[HSE06] La2GaTe (Cmcm), Cd substituting for Ga, 1 in 8: energy of substitution = 0.93 eV
[r2SCAN] rhombohedral lanthanum aluminium oxide, vanadium dopant on a La site, 1 in 8 (remark: doubtful: it includes the strain energy of another functional's geometry): energy of substitution = 5.27 eV